Simulation summary

| crystal | space group | system | functional | remark | result |
|---|---|---|---|---|---|
| Ti4O | Pmmm | neutral O vacancy (site 1 of 3), 30-atom cell, Ti-rich | PBEsol | - | formation enthalpy 0.0 eV |
| Ti3Ir2Ge3 | P-62m, #189 | Ga(Ge) defect, site fraction 1/9 | HSE06 | - | energy of substitution 0.1 eV |
| La2NiCuO6 | R-3, #148 | - | PBEsol+DMFT | - | largest long-lived d-shell local moment in the paramagnetic state 0.469 Bohr magnetons; maximum short-time (τ = 0) d-shell moment 1.217 Bohr magnetons; mass enhancement m*/m 2.437 |
| TiIrCoSi | F-43m, #216 | - | HSE06 | not the ground state | calculated energy band gap 1.0 eV |
| ordered Zn0.5Hg0.5Te0.125S0.125Se0.75 | Pm, #6 | - | LDA | doubtful: it includes the strain energy of another functional's geometry | enthalpy of formation -0.4 eV per atom |
| CoPtNi2Si5 | P3m1, #156 | (11-20) face, d_slab = 7.5 Å | LDA | - | vacuum work function 5.1 eV |
| Sc5Pd4Au | P4/mmm, #123 | (101) face, d_slab = 12.8 Å | vdW-DF2 | - | vacuum work function 4.1 eV |
| rhombohedral MoB2 | - | Ni(Mo) defect, site fraction 1/8 | r²SCAN | - | cell parameter a 3.002 Å; c lattice constant 20.86 Å; ⟨dNN⟩ (dopant site, 10-fold coordination) 2.366 Å; relative change in volume per atom -0.786 % |